Ge_As in cesium metaarsenite (CsAsO2) [Pbcm, orthorhombic] was studied in DFT-r2SCAN, where its acceptor emission bandwidth at RT equals 0.69 eV. antiperovskite La3AlN [Pm-3m, cubic] was studied in DFT-r2SCAN, where its volume equals 26.6 Å^3/atom. Within DFT-r2SCAN, ZnAl2Rh2O7 [P63mc] is found to have a ρ of 5.99 g/cm3, a decomposition energy ΔEd (compound minus competing phases) of 31 meV per atom and a cohesive energy of 5.32 eV per atom. Within DFT-r2SCAN, ZnAl2Te4 [I-4] is found to have a magnetic moment per atom of 0.00 μ_B/atom. Within DFT-r2SCAN, H_i in MoAl6 [Cmcm, orthorhombic] is found to have an Eb of one added H atom of 0.11 eV, a volume change on inserting one H atom of 0.8 Å^3 and a change in total magnetization of the cell upon insertion of one H atom of 0.00 Bohr magnetons. Within r²SCAN+rVV10, the LiTl3Cl6(010) surface [P2_1/c, monoclinic] is found to have an ionisation potential from a semi-local functional of 7.39 eV and a CBM depth below vacuum (semi-local functional) of 5.52 eV. Within DFT-r2SCAN, Ba2ScSn2 [Cmmm, orthorhombic] is found to have a ρ of 5.05 g/cm3, a decomposition energy ΔEd (compound minus competing phases) of 68 meV per atom, a cohesive energy of 3.65 eV per atom and a D(EF) of 0.27 per eV per atom. PbPo(BO3)2 [R-3, rhombohedral] was studied in r²SCAN+rVV10, where its ρ equals 6.70 g/cm3, its decomposition energy ΔEd (compound minus competing phases) equals 45 meV per atom and its cohesive energy equals 5.45 eV per atom. Within r²SCAN+rVV10, the Sn4As3(0001) surface [R-3m, rhombohedral] is found to have a surface energy σ of 0.51 J/m². ordered Mg0.75Zn0.25O [P4/mmm, tetragonal] was studied in DFT-r2SCAN, where its volume equals 9.4 Å^3/atom. NaLiWO4 [P4_122, tetragonal] was studied in DFT-r2SCAN, where its volume equals 12.1 Å^3/atom. Tm3Cu4Si4 [Immm, orthorhombic] was studied in DFT-r2SCAN, where its ΔEf equals -0.69 eV per atom.